Calculated properties

formula & space group & case & functional & remark & result \\
\hline
GeSi13 & R3m & -3% strain along the [1-100] axis, no transverse cell relaxation & DFT-PBE & - & energy relative to the unstrained structure 10.64 meV atom⁻¹; uniaxial tensile stress (negative in compression) -5.586 GPa \\
SnGeTe2 & R-3m & (11-20) biaxial strain, ε = -1% & DFT-PBEsol & - & energy relative to the unstrained structure 2.046 meV atom⁻¹; half-trace of the in-plane stress tensor (compression negative) -1.156 GPa \\
zinc-blende SnSi & - & (111) biaxial strain, ε = -1.5% & PET-MAD-S 1.6+D3(BJ) (machine-learned potential) & - & energy relative to the unstrained structure 4.498 meV atom⁻¹; half-trace of the in-plane stress tensor (compression negative) -1.847 GPa \\
anatase TiO2 & - & +1.5% shear deformation between [100] and [001] & PET-OMat-S (machine-learned potential) & - & energy relative to the unstrained structure 0.392 meV atom⁻¹; τ 0.653 GPa \\
MgCd4O5 & Cm & ε_[010] = +2%, uniaxial & DFT-r2SCAN & - & energy relative to the unstrained structure 1.057 meV atom⁻¹; uniaxial tensile stress (negative in compression) 1.081 GPa \\
rock-salt ScS & - & (110) biaxial strain, ε = +1.5% & PET-OMAD-S (machine-learned potential) & - & energy relative to the unstrained structure 4.506 meV atom⁻¹; half-trace of the in-plane stress tensor (compression negative) 2.762 GPa \\
Ba2YNbO6 & Fm-3m & +2% biaxial strain in the (111) plane, other dimensions held & DFT-PBEsol & - & energy relative to the unstrained structure 11.30 meV atom⁻¹; half-trace of the in-plane stress tensor (compression negative) 6.167 GPa \\
In6TeSSe4 & Cm & (001) biaxial strain, ε = -2.4% & SevenNet-l3i5+D3(BJ) (machine-learned potential) & - & energy relative to the unstrained structure 5.076 meV atom⁻¹; half-trace of the in-plane stress tensor (compression negative) -1.243 GPa \\
TiSiC2 & R3m & ε_[0001] = +3.6%, uniaxial & PET-OMAD-S (machine-learned potential) & - & energy relative to the unstrained structure 14.33 meV atom⁻¹; uniaxial tensile stress (negative in compression) 10.88 GPa \\
stannite Cu2MnSnS4 & - & ε_[100] = +0.75%, uniaxial & MACE-MPA-0 (machine-learned potential) & - & energy relative to the unstrained structure 0.115 meV atom⁻¹; uniaxial tensile stress (negative in compression) 0.239 GPa \\
CdZrCSe & P3m1 & +2% uniaxial strain along [0001], other dimensions held & DFT (LDA) & - & energy relative to the unstrained structure 2.311 meV atom⁻¹; uniaxial tensile stress (negative in compression) 1.614 GPa \\
YAl3O6 & R3 & ε_[0001] = +1.6%, uniaxial & DFT-PBEsol & - & energy relative to the unstrained structure 1.939 meV atom⁻¹; uniaxial tensile stress (negative in compression) 4.350 GPa \\
β-Si3N4 & P6_3/m & +2% strain along the [0001] axis, no transverse cell relaxation & DFT-PBEsol & - & energy relative to the unstrained structure 6.664 meV atom⁻¹; uniaxial tensile stress (negative in compression) 10.13 GPa \\
orthorhombic MgSiN2 & - & +3.6% shear deformation between [001] and [010] & MACE-MPA-0 (machine-learned potential) & - & energy relative to the unstrained structure 5.086 meV atom⁻¹; τ 4.173 GPa \\
CdZnSSe & P3m1 & (0001) biaxial strain, ε = +2% & CHGNet 0.3.0 (machine-learned potential) & - & energy relative to the unstrained structure 4.659 meV atom⁻¹; half-trace of the in-plane stress tensor (compression negative) 1.451 GPa \\
Sb4S3Se3 & Pm & +1.2% biaxial strain in the (001) plane & PET-OMAD-S+D3(BJ) (machine-learned potential) & - & energy relative to the unstrained structure 2.046 meV atom⁻¹; half-trace of the in-plane stress tensor (compression negative) 1.127 GPa \\
quartz-type AlAsO4 & - & (0001) biaxial strain, ε = +1.5% & SevenNet-l3i5+D3(BJ) (machine-learned potential) & - & energy relative to the unstrained structure 1.216 meV atom⁻¹; half-trace of the in-plane stress tensor (compression negative) 0.920 GPa \\
IrHf2NbO8 & Cmm2 & ε_[100] = +2.4%, uniaxial & PET-OMat-S (machine-learned potential) & - & energy relative to the unstrained structure 7.933 meV atom⁻¹; uniaxial tensile stress (negative in compression) 8.476 GPa \\
Hf3N2 & R3m & +0.75% biaxial strain in the (0001) plane & MACE-MPA-0 (machine-learned potential) & - & energy relative to the unstrained structure 2.059 meV atom⁻¹; half-trace of the in-plane stress tensor (compression negative) 3.127 GPa \\
Si2CGe & P3m1 & (0001) biaxial strain, ε = -1% & PET-OMAD-S (machine-learned potential) & - & energy relative to the unstrained structure 1.330 meV atom⁻¹; half-trace of the in-plane stress tensor (compression negative) -1.546 GPa \\
PbO & - & sheet, +0.5% uniaxial strain along a shortest lattice vector & DFT-PBE & - & energy relative to the unstrained structure -0.007 meV atom⁻¹; in-plane uniaxial stress (+ tensile, − compressive) -0.001 N/m \\
NiAs-type NbS & - & +3% biaxial strain in (0001), no Poisson relaxation & CHGNet 0.3.0 (machine-learned potential) & - & energy relative to the unstrained structure 27.04 meV atom⁻¹; half-trace of the in-plane stress tensor (compression negative) 7.119 GPa \\
tetragonal ZrO2 & - & (110) biaxial strain, ε = -1.5% & rigid-ion Morse (force field) & doubtful & energy relative to the unstrained structure 11.98 meV atom⁻¹; half-trace of the in-plane stress tensor (compression negative) -11.93 GPa \\
Sc2TaNbO8 & P2 & -2.4% uniaxial strain along [100] & DFT (LDA) & - & energy relative to the unstrained structure 2.870 meV atom⁻¹; uniaxial tensile stress (negative in compression) -3.313 GPa \\